DFT results

Crystal  Case  Theory  Remark  Sulfur-hydrogen bond length, charge state +1 [Å]  Harmonic S-H stretch frequency at charge +1 [cm⁻¹]  Anharmonic sulfur-hydrogen stretching wavenumber, charge +1 [cm⁻¹]  Harmonic S–²H stretching frequency, charge state +1 [cm⁻¹]  Anharmonic stretch wavenumber of the S-D bond, charge +1 [cm⁻¹]
C dangling bond (backed by three Si, a C adatom over a second-layer C) with added SH near the interface of SiO2 on the polar faces of 4H-SiC  0.4 Å deep in amorphous SiO2 measured from interface 1, SiO2 on the (0001) Si face of 4H-SiC  r²SCAN  one site in one model; the passivant also bonds to other atoms; the defect moves or rebonds away from this site; this method missed its lab check  1.365  2468  2345  1772  1709